## P_Si in the film at the a-Ti0.50(Si,Ge)0.50/Si0.5Ge0.5 interface (sample 17, site 3, neighbors: 3 Ti, 1 Ge, 2 Si)
r²SCAN (VASP, relaxed, cutoff ev: 420, datasets: semicore) results
energy of segregation from the bulk: -0.93 eV
change in electron Schottky barrier height: -0.021 eV
ΔV (doped − undoped): -3.21 Å³

## oxygen adsorbed on +3%-strained Fe(110) with a subsurface Tc layer
r²SCAN (VASP) results
E_ads(O) at 1/4 ML: -3.73 eV
wavenumber of the perpendicular mode of adsorbed O at 1/4 ML: 482 cm-1

## As diffusion via the Si³⁺-NH-Si³⁺ path, with NH on the O site, at the Si(110)/SiO2 interface (model G, across site 4, ∠Si-O-Si = 125°)
HSE06 (VASP, on a learned potential's structure, mesh: 2, spin orbit: False) results
defect formation energy E_form, taking the atom in crystalline silicon as the reference: 5.22 eV

## Σ17(410) grain boundary in Cu with C in hole 1 and O in hole 2 and O in hole 3 and C for its roomy atom
r²SCAN (CP2K, on a learned potential's structure) results
grain boundary specific resistivity: 1.377 fΩ m²

## Σ5(100) twist grain boundary in Cu with substitutional O at the compressed site
r²SCAN (CP2K, on a learned potential's structure, f shell: True, mesh ang: 39, transmission mesh ang: 180) results
grain boundary specific resistivity: 0.497 fΩ m²

## O2/Al(111) with 3/8 ML coadsorbed oxygen (beside the pair)
the mean of r²SCAN and BEEF-vdW results
energy barrier for O2 dissociation: 0.00 eV
O2 dissociative adsorption energy E_ads: -10.13 eV
surface work function φ prior to O2 adsorption: 4.12 eV

## (31-40) grain boundary of Ru interstitially co-doped with S at site 1 and O at site 3
r2SCAN results
GB segregation energy E_seg per defect: -1.94 eV
grain-boundary energy γGB: 0.453 J m⁻²
grain boundary excess volume: 0.728 Å
grain boundary specific resistivity: 1.072 fΩ m²

## interfacial sulfur migration via the Si⁰-Si²⁺-O route in Si(001)/SiO2 (structural model A, entry 30, d_Si-Si = 2.39 Å, θ_Si-O-Si = 141°)
r²SCAN (VASP, on a learned potential's structure, mesh: 2, repeats: 2x2x1) results
site energy difference (final site minus initial site): 1.50 eV

## substitutional B on Si site 1 of plane 3, with 4 Si nearest neighbors, in sample 3 of an amorphous Co0.50Si0.50 contact to Si
r²SCAN (VASP, relaxed, k points: 4) results
energy of segregation from the bulk: -0.26 eV
change in electron Schottky barrier height: 0.490 eV
ΔV (doped − undoped): -9.42 Å³

## B_Si at the a-Ti0.50Si0.50/Si contact (plane 5, site 1, 4 Si neighbours, wide sample 1)
r2SCAN results
ΔV (doped − undoped): -10.1 Å³
residual energy E_res after removing the dopant: 0.00012 eV
magnitude of the volume change remaining once the dopant is removed: 0.022 Å³

## oxygen on Al_ML/Ru(0001)
the mean of r²SCAN and BEEF-vdW results
E_ads(O) at 1/4 ML: -4.56 eV
energy of adsorption of additional oxygen from 1/4 up to 1/2 monolayer coverage: -4.49 eV
differential O chemisorption energy (1/2 → 1 ML): -4.60 eV
work function change at 1/4 ML: 0.38 eV
wavenumber of the perpendicular mode of adsorbed O at 1/4 ML: 477 cm-1
energy to exchange the top two layers with adsorbed oxygen: 1.2 eV atom⁻¹

## the insertion of Al(CH3) into H3Si-PH2
MP2 (Psi4) results
binding energy (BE) of the intermediate complex: 13.48 kJ/mol
ΔE‡ for insertion: 44.79 kJ/mol
ΔE of reaction: -145.32 kJ/mol